Sr7Cu8SnO16 (Cm) | r2SCAN+U | ρ: 5.90 g/cm³ | density of states at the Fermi level: 0.078 per eV per atom
Fe3Se4 (C2/m) | r2SCAN meta-GGA | ρ: 5.58 g/cm³ | energy relative to competing phases: 83 meV/atom | cohesive energy E_c: 3.77 eV/atom | density of states at the Fermi level: 0.46 per eV per atom [expt.: density 6.52 g/cm³ (monoclinic, pseudo NiAs type, powder, 293 K, X-ray density from cell, neutron diffraction)]
CaNiP2O7 (No. 2) | r2SCAN+U | ρ: 3.64 g/cm³ | energy relative to competing phases: 5 meV/atom
HfTa2B4 (No. 71) | r2SCAN meta-GGA | ρ: 13.02 g/cm³ | energy relative to competing phases: 17 meV/atom | cohesive energy E_c: 7.67 eV/atom | density of states at the Fermi level: 0.13 per eV per atom
KGaTe2 (No. 43) | r2SCAN meta-GGA | ρ: 4.12 g/cm³ | cohesive energy E_c: 2.87 eV/atom
BaErAuSe3 (No. 63) | r2SCAN+rVV10 | ρ: 7.86 g/cm³ | energy relative to competing phases: 23 meV/atom
Ba3La2(CO3)5F2 (C2/m) | r2SCAN meta-GGA | ρ: 4.70 g/cm³ | energy relative to competing phases: -1 meV/atom | cohesive energy E_c: 6.25 eV/atom
HfSe (Fm-3m), no spin | r2SCAN meta-GGA | ρ: 10.84 g/cm³ | cohesive energy E_c: 5.24 eV/atom | density of states at the Fermi level: 0.662 per eV per atom
TmCuGa (No. 44) | r2SCAN meta-GGA | ρ: 9.30 g/cm³ | energy relative to competing phases: -46 meV/atom | density of states at the Fermi level: 0.37 per eV per atom
Pd2TlTe (No. 57) | r2SCAN+rVV10 | ρ: 10.65 g/cm³ | energy relative to competing phases: 26 meV/atom | cohesive energy E_c: 3.73 eV/atom | density of states at the Fermi level: 0.54 per eV per atom
TiAu2 (No. 139), spin polarization neglected | r2SCAN meta-GGA | ρ: 14.55 g/cm³ | cohesive energy E_c: 4.27 eV/atom | density of states at the Fermi level: 0.719 per eV per atom
InAsTe3 (No. 14) | r2SCAN+rVV10 | ρ: 5.34 g/cm³ | energy relative to competing phases: 129 meV/atom | cohesive energy E_c: 2.73 eV/atom
Rb3In2Bi3 (No. 63) | r2SCAN+rVV10 | ρ: 6.05 g/cm³ | energy relative to competing phases: 14 meV/atom | cohesive energy E_c: 2.36 eV/atom | density of states at the Fermi level: 0.06 per eV per atom
VNi12Ge3 (P4/mmm) | r2SCAN meta-GGA | ρ: 9.20 g/cm³ | energy relative to competing phases: 1 meV/atom | cohesive energy E_c: 4.75 eV/atom | density of states at the Fermi level: 0.29 per eV per atom
Gd2Al3 (No. 166) | r2SCAN meta-GGA | ρ: 5.83 g/cm³ | energy relative to competing phases: 52 meV/atom | cohesive energy E_c: 4.24 eV/atom | density of states at the Fermi level: 0.47 per eV per atom
PtC2O4N3H8Cl2 (No. 2) | r2SCAN+rVV10 | ρ: 3.01 g/cm³ | energy relative to competing phases: 269 meV/atom | cohesive energy E_c: 4.00 eV/atom
TlCuHfSe3 (Cmcm) | r2SCAN meta-GGA | ρ: 7.91 g/cm³ | energy relative to competing phases: -12 meV/atom | cohesive energy E_c: 4.32 eV/atom
AgTe5 (Cmcm) | optB86b-vdW | ρ: 6.97 g/cm³ | energy relative to competing phases: 7 meV/atom | density of states at the Fermi level: 0.58 per eV per atom
C6H12O8·H2O (No. 15) | r2SCAN+rVV10 | ρ: 1.69 g/cm³ | energy relative to competing phases: 511 meV/atom | cohesive energy E_c: 4.01 eV/atom
MgBeTe2 (I-42d) | r2SCAN+rVV10 | ρ: 4.35 g/cm³ | energy relative to competing phases: 37 meV/atom | cohesive energy E_c: 3.37 eV/atom
Mg2ZnO3 (No. 164) | r2SCAN+rVV10 | ρ: 4.79 g/cm³ | energy relative to competing phases: 26 meV/atom | cohesive energy E_c: 4.86 eV/atom
YP5 (No. 11) | r2SCAN meta-GGA | ρ: 3.30 g/cm³ | cohesive energy E_c: 4.16 eV/atom
Mg17AuAl11 (Cm) | r2SCAN meta-GGA | ρ: 2.66 g/cm³ | energy relative to competing phases: 5 meV/atom | cohesive energy E_c: 2.55 eV/atom | density of states at the Fermi level: 0.32 per eV per atom
Sm16RuZn7Sb32 (No. 121) | r2SCAN+rVV10 | ρ: 7.66 g/cm³ | energy relative to competing phases: 30 meV/atom | density of states at the Fermi level: 0.31 per eV per atom